Computed values

Q: What does r2SCAN meta-GGA give for BaAg2O2 (I41/amd, tetragonal)?
A: The volume is 19 Å³/atom.

Q: What does MACE-MPA-0 (machine-learned potential) give for PtCdS2 (P4/mmm, tetragonal)?
A: The volume is 19 Å³/atom.